Computed values

* first transition state in the aqueous cleavage of the Si-O bond of SiF3-OGe(OH)3 (a cluster model of SiGe's oxide) by acid hydrolysis with H3O⁺, 3 further explicit waters, etchant at 1 mol/L, associative path; at this point: Si-O forms: ωB97M-V/SMD//B3LYP-D4 Si–O(leaving group) Wiberg bond index 0.76, IAO-derived charge of the silicon center 2.07 e, IAO charge on the leaving O -0.98 e, Wiberg bond order (WBO) of the forming silicon–oxygen bond 0.23